DFT results

Task: estimate the the Wannier-Mott model (on r2SCAN's masses and permittivity) result for trigonal ZnGa2ON2 in P3m1 (remark: by the Wannier-Mott model).
Answer: calculated exciton binding energy E_b accounted for in the optical band gap 0.07 eV

Q: What does the Wannier-Mott model (on r2SCAN's masses and permittivity) give for cubic SrHg3Ti4O12 in Im-3 (remark: by the Wannier-Mott model)?
A: The calculated exciton binding energy E_b accounted for in the optical band gap is 0.11 eV.

Task: estimate the the Wannier-Mott model (on r2SCAN's masses and permittivity) result for cristobalite-like GeSe2 in I-42d (remark: by the Wannier-Mott model).
Answer: calculated exciton binding energy E_b accounted for in the optical band gap 0.05 eV

Task: estimate the the Wannier-Mott model (on r2SCAN's masses and permittivity) result for cubic Rb4Au3Br in Im-3m (remark: by the Wannier-Mott model).
Answer: calculated exciton binding energy E_b accounted for in the optical band gap 0.09 eV

Q: What does the Wannier-Mott model (on r2SCAN's masses and permittivity) give for triclinic YMg5Al9C10 in P1 (remark: by the Wannier-Mott model)?
A: The calculated exciton binding energy E_b accounted for in the optical band gap is 0.06 eV.